DFT results

[HSE06] indium antimonide, B_{Sb} defect: shortest B–In separation, defect charge -2 = 2.30 Å, off-center distance of the B dopant, charge state -2 = 0.03 Å